Calculations on SrCuSn3 (I4mm) with r2SCAN meta-GGA yield a mean Bader basin volume (Sr) of 21.0 Å³, a mean Bader basin volume (Cu) of 18.5 Å³ and a mean Bader basin volume (Sn) of 30.0 Å³. Calculations on rhombohedral BaHTe (R3m) with r²SCAN+rVV10 yield a mean Bader basin volume (Ba) of 28.5 Å³, a mean Bader basin volume (H) of 6.5 Å³ and a mean Bader basin volume (Te) of 52.8 Å³.